Compound  System  Functional  Remark  Initial-state contribution to the O 1s binding energy shift from the average over O atoms in the defect-free film [eV]  Initial-state contribution to the O 1s binding energy shift, referenced to the same atom with no defect present [eV]
InGaZnO<sub>4</sub> in the amorphous phase  O atom (bonded to 1 In and 3 Zn; 2.86 Å from the defect) at an O vacancy (charge +2; the missing O was bonded to 1 Ga and 2 Zn; nearest metals Zn at 1.9 Å, Ga at 2.1 Å, Zn at 2.6 Å, Zn at 2.8 Å and Zn at 3.3 Å)  r²SCAN  not checked against measurements; a learned potential made the glass; without the cell's charged background, about 0.2 eV higher per unit of positive charge; with the core hole its sign may differ  0.60  0.28